r²SCAN+rVV10 with HSE06 band edges run on TeO2 on phosphorene (remark: this method failed a lab check: barrier for holes) finished: valence band lineup (phosphorene measured from TeO2) = 1.24 eV
r²SCAN+rVV10 run on Sr (111) in contact with KCl (001) finished: interface distance d_int = 3.43 Å
r²SCAN+rVV10 run on ZnSe (110)/RuAl2 (111) junction, coincidence cell 3 finished: ideal work of separation = 1.31 J m⁻², shortest nearest-neighbor distance across the interface = 2.35 Å, interfacial dipole = 0.307 eV
r²SCAN+rVV10 with HSE06 band edges run on BaCO3 (100)/Si (111) interface, coincidence cell 2 finished: valence band lineup (BaCO3 measured from Si) = -3.57 eV, conduction band lineup (BaCO3 measured from Si) = 1.58 eV
r2SCAN run on rocksalt tantalum carbide [Fm-3m] finished: B0 = 341 GPa; vs lab value: bulk modulus 330 GPa (298 K, isothermal)
r²SCAN+rVV10 with HSE06 band edges run on CaZn2As2 (0001)/hexagonal CdSe (10-10) interface finished: valence band lineup (CaZn2As2 measured from CdSe) = 1.03 eV, conduction band lineup (CaZn2As2 measured from CdSe) = 0.782 eV
r²SCAN+rVV10 run on MgAl2S4 on PtSe2 finished: adhesion energy = 12.9 meV Å⁻², vertical distance between the layers = 3.51 Å, interfacial dipole = -0.143 eV
r²SCAN+rVV10 run on LaOI/SnSe2 van der Waals heterostructure finished: adhesion energy = 10.8 meV Å⁻², vertical distance between the layers = 3.70 Å, interfacial dipole = -0.0575 eV